First-principles data

[rigid-ion Morse (force field)] SnGeO4 (space group I-4m2): lowest zone-center optical phonon frequency (negative if imaginary) = 193.4 cm⁻¹
[MACE-MPA-0 (machine-learned potential)] ordered InP0.2As0.4Sb0.4 (space group No. 8): lowest zone-center optical phonon frequency (negative if imaginary) = 37.60 cm⁻¹
[SevenNet-0 (machine-learned potential)] PtSi (space group No. 198): lowest zone-center optical phonon frequency (negative if imaginary) = 15.37 cm⁻¹
[DFT (PBE)] Cu2O (space group No. 224), under biaxial strain of +2.4% in the (111) plane: lowest zone-center optical phonon frequency (negative if imaginary) = 69.92 cm⁻¹